When the cubic Ge(110)/tetragonal ZnSiAs2(110) heterointerface is calculated with r2SCAN+rVV10 (remark: not checked against measurements), the band offset VBM(Ge) − VBM(ZnSiAs2) is 0.72 eV and the band offset CBM(Ge) − CBM(ZnSiAs2) is -0.24 eV. We ran a dielectric-dependent hybrid + SOC on the KTaO3/SrZrO3 interface, (001) orientation, at the in-plane lattice constant of PrScO3 and found that its band offset VBM(KTaO3) − VBM(SrZrO3) is 0.404 eV, its calculated band gap of KTaO3 is 3.677 eV and its calculated band gap of SrZrO3 is 5.876 eV. When CoSi2 on Si(001), with segregated Ag is calculated with r2SCAN with HSE06 band edges (remark: this method failed its lab check), the Ec − EF at the interface is 0.48 eV and the EF − Ev at the interface is 0.64 eV. When orthorhombic BaTiO3(100) with a cubic MgSe(100) overlayer is calculated with r2SCAN+rVV10, the interface separation energy is 1.02 J m-2, the shortest interatomic distance across the interface is 2.66 Å and the potential step due to the interface dipole is -0.38 eV. When CaBi2 on top of Si(001) is calculated with r2SCAN with HSE06 band edges (remark: this method failed its lab check), the Ec − EF at the interface is 0.49 eV and the EF − Ev at the interface is 0.63 eV. When the rock-salt MgO(100)/cubic ZnSe(110) heterointerface is calculated with r2SCAN+rVV10 with HSE06 band edges, the band offset VBM(MgO) − VBM(ZnSe) is -0.10 eV and the band offset CBM(MgO) − CBM(ZnSe) is 4.25 eV. When W(110) deposited on GaN(10−10) is calculated with r2SCAN+rVV10 with HSE06 band edges, the Ec − EF at the interface is 1.11 eV. In the lab, W on GaN shows a Schottky barrier for electrons of 0.68 eV (298 K, recessed anode on AlGaN/GaN diode, metal contacts GaN channel sidewall, I-V). When the hexagonal InGaO3(0001)/GaSe(0001) (P63/mmc) heterointerface is calculated with r2SCAN+rVV10 with HSE06 band edges, the band offset VBM(InGaO3) − VBM(GaSe) is -3.66 eV and the band offset CBM(InGaO3) − CBM(GaSe) is -2.16 eV. When Ta2AlC on InGaAs2(001) is calculated with r2SCAN with HSE06 band edges (remark: this method failed its lab check), the Ec − EF at the interface is -0.08 eV and the EF − Ev at the interface is 0.60 eV. When PuBr3-type DyCl3(010) with a cubic RbBr(110) overlayer is calculated with r2SCAN+rVV10, the interface separation energy is 0.17 J m-2, the shortest interatomic distance across the interface is 3.39 Å and the potential step due to the interface dipole is -0.04 eV. When I41/amd Mo2N(001) on P21/c XeF3(11-1) is calculated with r2SCAN+rVV10 with HSE06 band edges (remark: this method failed a lab check: a barrier's change between two metals on one substrate), the Ec − EF at the interface is 2.36 eV and the EF − Ev at the interface is 1.87 eV. We ran r2SCAN+rVV10 with HSE06 band edges on Pd(001) deposited on LaInO3(100) and found that its Ec − EF at the interface is 1.92 eV. When RuAl(110) deposited on NbB(111) is calculated with r2SCAN+rVV10, the work of interfacial separation per unit area is 4.30 J m-2, the adhesion work (no more than twice the surface energy of the metal) is 4.30 J m-2, the angle of contact is 54 ° and the interlayer distance at the interface is 1.82 Å. We ran r2SCAN+rVV10 on rhombohedral LiNbO3(11-20) with a L12 Ni3Si(100) overlayer and found that its shortest interatomic distance across the interface is 1.85 Å and its potential step due to the interface dipole is 0.52 eV. We ran r2SCAN+rVV10 with HSE06 band edges on orthorhombic P2O5(100) covered by cubic Mo3Si(110) (remark: this method failed a lab check: a barrier's change between two metals on one substrate) and found that its Ec − EF at the interface is 3.47 eV and its EF − Ev at the interface is 4.14 eV. When AlAs0.625P0.375/GaAs0.5625P0.4375 on GaAs(110) is calculated with HSE06 + SOC, the band offset CBM(GaAs0.5625P0.4375) − CBM(AlAs0.625P0.375) is 0.161 eV, the band offset VBM(AlAs0.625P0.375) − VBM(GaAs0.5625P0.4375) is -0.556 eV, the calculated band gap of AlAs0.625P0.375 is 1.986 eV and the calculated band gap of GaAs0.5625P0.4375 is 1.591 eV. When Fm-3m TaN(100) on Fdd2 Ba3P4(100) is calculated with r2SCAN+rVV10 with HSE06 band edges (remark: this method failed a lab check: a barrier's change between two metals on one substrate), the Ec − EF at the interface is 0.66 eV and the EF − Ev at the interface is 0.41 eV. We ran HSE06 on substitutional C on the Si site at the CoSi2(001)/Si(001) interface with half an atomic plane of Co (incorporated dose: 1.69x10^14 at/cm2) (remark: another sort of site lies lower; a lone dopant may differ; an idealized interface; the same calculation in r2SCAN failed its lab check) and found that its electron Schottky barrier height is 0.80 eV and its SBH for holes is 0.36 eV. We ran r2SCAN+rVV10 with HSE06 band edges on the tetragonal CuInSe2(110)/tetragonal CdSnP2(110) heterointerface (remark: not checked against measurements) and found that its band offset VBM(CuInSe2) − VBM(CdSnP2) is 0.10 eV and its band offset CBM(CuInSe2) − CBM(CdSnP2) is -0.36 eV. When Fd-3m Ge(110) on I-42d AgInS2(110) is calculated with r2SCAN+rVV10 with HSE06 band edges (remark: not checked against measurements), the band offset VBM(Ge) − VBM(AgInS2) is 1.37 eV and the band offset CBM(Ge) − CBM(AgInS2) is 0.59 eV. When the Ge/AlxGa1−xAs (x = 0.3125) interface, (110) orientation, at the in-plane lattice constant of Ge is calculated with HSE06 + SOC (remark: this method failed a lab check: barrier for electrons), the band offset CBM(Al0.3125Ga0.6875As) − CBM(Ge) is 0.213 eV. When TaSi2 on top of Si(110), with segregated Mg is calculated with r2SCAN with HSE06 band edges (remark: this method failed its lab check), the Ec − EF at the interface is 0.25 eV and the EF − Ev at the interface is 0.87 eV. When tetragonal Bi2O2Se(103) with a tetragonal AlGaAs2(100) [zincblende (110)] overlayer is calculated with r2SCAN+rVV10, the interface separation energy is 1.23 J m-2, the shortest interatomic distance across the interface is 1.73 Å and the potential step due to the interface dipole is 0.58 eV. We ran r2SCAN on RhGa on top of AlSb(001) and found that its areal energy density of the interface is 0.36 J m-2.